Simulation summary

Within LAK on r2SCAN geometries, an O atom (bonded to 1 In, 2 Ga and 1 Zn; 3.48 Å from the defect) at interstitial H (charge -1; as a hydroxyl; nearest metals Zn at 2.4 Å, Zn at 2.4 Å, Ga at 2.6 Å, In at 2.9 Å and In at 3.5 Å) in low-density a-InGaZnO4 model with ρ = 5.24 g·cm⁻³ (remark: such values missed their lab check; a learned potential made the glass; it may ionize in a larger cell; metals trap two of the electrons, and in HSE06 such forms are almost never as stable as charge +1) is found to have a ¹⁷O NMR quadrupolar coupling parameter C_Q of -3.43 MHz.